First-principles data

crystal	symmetry	case	functional	remark	result	lab value
ordered GaP0.5As0.5	P3m1	-	B3PW91	-	computed minimum vertical band gap 1.798 eV	GaP0.5As0.5 (alloy, F-43m): smallest direct gap 2.04 eV (polycrystal, 1e+17 carriers per cm³, 300 K, electroreflectance)
As4 Mo2 Ta1 W1	Pmm2	on the lattice of TaWMo2P4	vdW-DF-cx	-	DOS near EF (about ±0.2 eV) 0.448 states/eV per atom	-
Ti3C2 MXene	P6_3/mmc	at 4 GPa	GGA-PBEsol	-	volume per atom 12 Å3/atom	-
ordered In0.2Ga0.4Al0.4Sb	Imm2	-	GGA-PBEsol	-	lattice parameter a 4.397 Å; lattice parameter b 4.401 Å; lattice constant c 31.04 Å; crystal density 5.070 g/cm³; avg. NN distance rNN 2.678 Å; shortest center-to-vertex distance in the Sb coordination polyhedron 2.658 Å	-
chalcopyrite CuGaTe2	I-42d	+1.6% biaxial strain in the (001) plane	GGA-PBE	-	lattice parameter a 6.193 Å; lattice constant c 11.96 Å; crystal density 5.625 g/cm³; avg. NN distance rNN 2.630 Å; shortest center-to-vertex distance in the Ga coordination polyhedron 2.696 Å; longest Ga bond length in the first coordination shell 2.696 Å	unstrained CuGaTe2 (chalcopyrite, I-42d): a = 6.013, c = 11.93 Å (298 K), density 5.99 g/cm³
Cd1 P2 Ru1	R3m	-	rSCAN	-	average band velocity magnitude at EF 3.740 10⁵ m/s	-
Ga2 S2 Te1	I4_1md	-	rev-vdW-DF2	-	ΔHf -0.6 eV per atom	-
Nb2O5	Pbam	+0.5% uniaxial strain along [010]	GGA-PBEsol	without LO-TO splitting	highest phonon wavenumber at q = 0 (without LO–TO splitting) 982 cm⁻¹	unstrained Nb2O5 (H, P2/m): highest zone-centre phonon 995 cm⁻¹ (298 K)
Si1 Ta1	Fm-3m	-	MACE-MPA-0 (machine-learned potential)	-	longitudinal wave speed cL in a polycrystal 4.862 km s⁻¹; shear sound speed (polycrystalline) 3.111 km s⁻¹; Debye characteristic temperature from elastic data 401.2 K	-
Re1 S1 Se1	-	nanosheet, on the lattice of WSSe	r2SCAN meta-GGA	-	work function Φ 4.7 eV	-
As1 S1 Sb1 Te2	-	nanosheet, +3.2% biaxial strain in its plane	GGA-PBE	doubtful	conduction band minimum below the vacuum level 5.4 eV	-
Hf1 O9 Pb3 Ti2	Cmmm	-	SevenNet-l3i5+D3(BJ) (machine-learned potential)	-	ΔHf -2.4 eV per atom	-
Cd2 Mg1 Se3	P2_1	+1% uniaxial strain along [010], other dimensions held	HSE03	-	computed minimum vertical band gap 1.960 eV	-
Os	P63/mmc	at 2.5 GPa	r2SCAN meta-GGA	-	volume strain εV -0.565 %	-
Al2 Ge1 O6 Pb1	P-3m1	-	PBE+D3(BJ)	-	ΔHf -1.9 eV per atom	-
Te1 Zn1	P6_3/mmc	-	GGA-PBEsol	-	ΔHf -0.1 eV per atom	Te1 Zn1 (F-43m): formation enthalpy -28.1 kcal/mol, or -0.609 eV/atom (298 K)
ordered Hf0.5Zr0.25Ti0.25O2	P-42m	+1.2% biaxial strain in the (001) plane	MACE-MPA-0 (machine-learned potential)	-	volume per atom 11 Å3/atom	-
Hf3 S6 Se2 Ta1	-	nanosheet, +3% biaxial strain in its plane	GGA-PBE	-	DOS near EF (about ±0.2 eV) 0.368 states/eV per atom; strain energy per atom 19.43 meV/atom; average in-plane stress (tensile positive) 2.570 N/m	-
ordered Mg0.5Zn0.5O	P-4m2	-	SevenNet-l3i5 (machine-learned potential)	-	volume per atom 12 Å3/atom	-
C1 In2 N1 Ti4	P-3m1	+3% uniaxial strain along [11-20]	GGA-PBEsol	-	volume per atom 15 Å3/atom	-
AgSbSe2	P3m1	at 6 GPa	GGA-PBEsol	-	lattice parameter a 4.556 Å; lattice constant c 5.720 Å; crystal density 6.259 g/cm³; avg. NN distance rNN 2.574 Å; shortest center-to-vertex distance in the Ag coordination polyhedron 2.602 Å; longest Ag bond length in the first coordination shell 2.643 Å	AgSbSe2 (halite, Fm-3m) at ambient pressure: density 6.6 g/cm³
O8 Ti2 V1 W1	Cmmm	-	GGA-PBEsol	not the ground state; without LO-TO splitting	highest phonon wavenumber at q = 0 (without LO–TO splitting) 738 cm⁻¹	-
ordered BiGaSe0.5TeS1.5	-	nanosheet	r2SCAN+rVV10	doubtful	ionization energy 5.6 eV	-
Pb3SnRu2O9	P4/mmm	+3% biaxial strain in the (001) plane	GGA-PBEsol	-	computed VBM–CBM gap 0.0 eV	-